At the rev-vdW-DF2 level, the band of the Si-O stretch of OH bonded to Si (mixed with the motion of the slab's own bonds; 2 modes per cell) at the reacting site before the step O-HfI3* + NH3 → O-HfI2(NH2)* + HI (earlier: HfI4 binds at O-H and loses I as HI) on (101) surface of α-cristobalite SiO₂ with 4.9 Q³ silanols/nm² (cell area 1.6 nm²) shows a bond length averaged over the stretching bonds of 1.629 Å.

According to r2SCAN+rVV10, the band of the symmetric N-C stretch of CH3 bonded to N (5 modes per cell) at the reacting site after the step Ta(NMe2)5 → Ta(NMe2)4* + NMe2* on clean Ru(0001) (cell area 1.0 nm²) (remark: the product may have lower forms) has a bond length averaged over the stretching bonds of 1.459 Å and a k∥ (Cartesian, interatomic, along the bond) of 18.5 eV/Å².

According to r2SCAN+rVV10, the band of the symmetric Si-N stretch of N bonded to Hf and two Si (one mode per cell) at the reacting site before the step N-H* + N-Hf(NH2)3* → (N)2Hf(NH2)2* + NH3 (earlier: HfCl4 binds at N-H and loses Cl as HCl, then NH3 replaces the grafted group's Cl with NH2, releasing HCl (three times)) on β-Si₃N₄(0001) surface terminated with 6.0 NH₂ and 6.0 NH per nm² (cell area 1.5 nm²) has a bond length averaged over the stretching bonds of 1.694 Å, a k∥ (Cartesian, interatomic, along the bond) of 20.9 eV/Å² and a fraction of the band's vibrational character from the assigned motion of 24 %.